DFT results

Task: estimate the PET-MAD (a learned potential) result for a (10-14) grain boundary in Ru with C in hole 1 and C in hole 2 and C in hole 3.
Answer: segregation energy per point defect -0.925 eV, boundary energy γ -0.0524 J/m² and excess volume per unit area 0.584 Å

Q: What does PET-MAD (a learned potential) give for the W Σ17(530) GB (configuration 2) with B and C interstitials in positions 1 and 2 respectively?
A: The segregation energy per point defect is -3.42 eV, the boundary energy γ is -1.17 J/m² and the excess volume per unit area is 0.485 Å.

Task: estimate the r²SCAN (our DFT code, on a learned potential's structure, mesh ang: 32) result for a (10-12) ruthenium grain boundary with the atom at the spacious site removed.
Answer: segregation energy per point defect -0.416 eV and boundary energy γ 3.30 J/m²

Q: What does PET-MAD (a learned potential) give for the vacancy-containing Σ3(111) Cu grain boundary (large-volume atomic site vacant)?
A: The segregation energy per point defect is -1.19 eV, the boundary energy γ is 0.0283 J/m² and the excess volume per unit area is -0.000264 Å.

Task: estimate the r²SCAN result for the Mo Σ13(510) GB with co-segregated interstitial S (site 1) and interstitial O (site 2).
Answer: segregation energy per point defect -2.83 eV, boundary energy γ -1.62 J/m², excess volume per unit area 0.748 Å and specific resistance AR 1.045 fΩ m²

Task: estimate the r²SCAN result for a Ru (20-21) grain boundary with O at interstitial site 1, C at interstitial site 3 and substitutional O at the loose site.
Answer: segregation energy per point defect -1.45 eV, excess volume per unit area 1.13 Å and specific resistance AR 1.141 fΩ m²

Q: What does r²SCAN give for the Mo Σ5(210) grain boundary with S at interstitial site 1?
A: The segregation energy per point defect is -2.91 eV, the boundary energy γ is 0.145 J/m², the excess volume per unit area is 0.667 Å and the specific resistance AR is 1.166 fΩ m².

Task: estimate the PET-MAD (a learned potential) result for a Σ5(210) grain boundary in Cu with S in hole 1 and its roomy atom taken out and its tight atom taken out, in a 2-fold cell.
Answer: segregation energy per point defect -0.582 eV and excess volume per unit area 1.09 Å

Q: What does r²SCAN (our DFT code, relaxing) give for a (10-13) grain boundary in Ru with C in hole 2 and S for its tight atom?
A: The segregation energy per point defect is -0.539 eV, the excess volume per unit area is 0.943 Å and the specific resistance AR is 0.7738 fΩ m².

Task: estimate the PET-MAD (a learned potential) result for the Ru grain boundary on (10-12) with its loosely packed Ru atom replaced by O.
Answer: segregation energy per point defect 0.00863 eV, boundary energy γ 0.746 J/m² and excess volume per unit area 1.01 Å

Task: estimate the PET-MAD (a learned potential) result for the Rh Σ3(111) GB with interstitial P at site 1.
Answer: segregation energy per point defect -0.35 eV, boundary energy γ -0.848 J/m² and excess volume per unit area 1.57 Å

Task: estimate the LDA (VASP) result for a Σ27(115) grain boundary in Co with B for its tight atom.
Answer: segregation energy per point defect -1.82 eV

Task: estimate the LDA (Quantum ESPRESSO, on a learned potential's structure) result for a (11-23) grain boundary in Ru, second form, with S in hole 2.
Answer: segregation energy per point defect -2.22 eV and boundary energy γ 1.03 J/m²

Q: What does PET-MAD (a learned potential) give for a Σ9(221) grain boundary in Mo, second form, with its tight atom taken out?
A: The segregation energy per point defect is -2.79 eV, the boundary energy γ is 2.01 J/m² and the excess volume per unit area is 0.201 Å.

Task: estimate the PET-MAD (a learned potential) result for a Σ3(112) molybdenum grain boundary modeled in a 3-fold supercell with an interstitial carbon impurity at site 1.
Answer: segregation energy per point defect -1.25 eV and excess volume per unit area 0.197 Å

Q: What does PET-MAD (a learned potential) give for a Σ3(111) grain boundary in Cu with H in hole 1, in a 2-fold cell?
A: The segregation energy per point defect is 0.0255 eV, the boundary energy γ is 0.0670 J/m² and the excess volume per unit area is 0.142 Å.